First-principles data

Calculations on orthorhombic Ga1 Ni2 O7 Sr2 Y1 (space group #46) with r2SCAN+U yield a Sr-site V_zz of -3.86 ×10²¹ V/m², a (V_xx − V_yy)/V_zz at the Sr site of 0.75, a Sr quadrupolar coupling magnitude of 28.5 MHz, a frequency of the uppermost Sr NQR line of 4.52 MHz, an Y-site V_zz of -3.16 ×10²¹ V/m² and a (V_xx − V_yy)/V_zz at the Y site of 0.06.

Calculations on tetragonal Al1 Co8 (space group #139) with r2SCAN meta-GGA yield a DOS at the Fermi level of 0.57 per eV per atom.

With r2SCAN meta-GGA, we obtain for monoclinic Cu4 Ga2 La3 (space group #12) a Ga-site V_zz of 2.53 ×10²¹ V/m², a (V_xx − V_yy)/V_zz at the Ga site of 0.15, a Ga quadrupolar coupling magnitude of 10.5 MHz and a frequency of the uppermost Ga NQR line of 5.26 MHz.

With r2SCAN+U, we obtain for triclinic C2 Fe1 O6 Sr1 (space group #2) a ratio of bulk to shear moduli (K/G) of 3.09, a compressional wave velocity of 5.90 km s⁻¹, a shear wave velocity of 2.81 km s⁻¹, an average acoustic velocity of 3.16 km s⁻¹, a θ_Debye of 412 K and a minimum lattice thermal conductivity κ_min of 1.2 W/(m·K).

Calculations on C16H12F4N2O3S (space group P-1) with r2SCAN+rVV10 yield a shortest C–S distance of 1.70 angstrom.

With r2SCAN+rVV10, we obtain for Ag3BiTe3 (space group R-3) a Bader partial charge averaged over Ag sites of 0.15 e, a Bader partial charge averaged over Bi sites of 0.82 e and a Bader partial charge averaged over Te sites of -0.43 e.

With r2SCAN + spin-orbit coupling, we obtain for HfCo4Pd (space group F-43m) an orbital moment μ_L of Hf for spins parallel to the a axis of -0.024 μB, an orbital moment μ_L of Co for spins parallel to the a axis of 0.091 μB and an orbital moment μ_L of Pd for spins parallel to the a axis of 0.013 μB.

Calculations on HfWMn4 (space group F-43m) with r2SCAN meta-GGA yield a magnetic moment of 0.0 Bohr magnetons per atom.

With r2SCAN meta-GGA, we obtain for rhombohedral Am1 Li1 Se2 (space group #166) a CIELAB lightness L* of 55, an a* of -4, a b* (CIELAB color) of 8 and a CIELAB chroma C* of 8.

Calculations on Sc7Hf (space group Fm-3m) with r2SCAN meta-GGA yield a magnetic moment of 0.4 Bohr magnetons per atom.

Calculations on Li4CrSiO6 (space group C2) with HSE06 hybrid DFT yield a calculated band gap of 2.4 eV.

With r2SCAN meta-GGA, we obtain for orthorhombic Nb1 Pt5 (space group #65) (remark: metallic, and in good metals electrons carry most of the heat) a ratio of bulk to shear moduli (K/G) of 2.97, a compressional wave velocity of 4.47 km s⁻¹, a shear wave velocity of 2.16 km s⁻¹, an average acoustic velocity of 2.43 km s⁻¹, a θ_Debye of 289 K and a minimum lattice thermal conductivity κ_min of 0.78 W/(m·K).